Computed values

Task: estimate the transition-state theory on rev-vdW-DF2//r²SCAN+rVV10 result for the reaction OH* + OctPO3H2 → C8H18O3P* + H2O (OctPO3H2 = octylphosphonic acid) on methylated amorphous SiO2 as a model for SiOCH, with 2.8 Si–CH3 nm⁻² and 1.4 OH nm⁻² (lateral cell area 2.90 nm², under 10 Pa of gas) (remark: not checked against measurements; one patch of a glass that a learned potential made; the slab may have a lower form).
Answer: Ea for desorption of the gaseous product (Arrhenius, 250 °C) 0.34 eV and log10 k in s⁻¹ for the product desorption step at 250 °C 11.8

Q: What does r²SCAN ΔSCF give for a Ga atom (neighbours O at 1.83, 1.92 and 1.92 Å; H at 1.53 Å; nearest metal Ga at 2.73 Å; 1.53 Å from the defect) at interstitial H (charge -1; as H on metal; nearest metals Ga at 1.5 Å, Ga at 2.5 Å, Zn at 2.8 Å, Ga at 3.3 Å and Ga at 3.4 Å) in low-density amorphous structure of InGaZnO4 at 5.53 grams per cubic centimetre (remark: not checked against measurements; a learned potential made the glass; usually not the lowest form at this charge; includes a lasting rearrangement of the glass; without the cell's charged background, about 0.2 eV higher per unit of positive charge)?
A: The Ga 2p chemical shift in binding energy, referenced to the average of all Ga sites in the defect-free film is -0.18 eV.

Q: What does rev-vdW-DF2 give for atomic H on CO-precovered Ru(0001) (5.9 CO/nm²) (supercell area of 1.02 nm²)?
A: The nearest surface Ru distance from adsorbate H is 1.89 Å.

Task: estimate the r²SCAN ΔSCF on r²SCAN+rVV10 geometries result for a Si atom (in C3H9Si; bonded to 3 C, and to N of the surface) of the adsorbed product of the step N-H* + SiMe3(NMe2) → N-SiMe3* + HNMe2 on aminated m-HfO2(001) surface with bridging NH2 and bridging OH coverages of 3.8 and 3.8 nm⁻², respectively (adsorption density 0.95 nm⁻²) (remark: not checked against measurements; the surface is metastable, as it has a lower form; the product may have lower forms).
Answer: ΔBE(Si 2p3/2) vs. Si bonded to N and 3 C in Me3SiNMe2(g) -1.14 eV, initial-state part of the Si 2p3/2 shift (relative to Si bonded to N and 3 C in gaseous SiMe3(NMe2)) -0.10 eV and final-state (screening) part of the Si 2p3/2 shift (relative to Si bonded to N and 3 C in gaseous SiMe3(NMe2)) -1.04 eV

Q: What does optB88-vdW//rev-vdW-DF2 give for Mo(111) with adsorbed Mo(C6H6)2 (remark: the same calculation in rev-vdW-DF2 missed its lab check on binding energies)?
A: The harmonic-oscillator adsorption free energy at 10 Pa, 200 °C is -0.21 eV, the harmonic-oscillator adsorption free energy at 10 Pa, 300 °C is 0.04 eV and the harmonic-oscillator adsorption free energy at 10 Pa, 400 °C is 0.30 eV.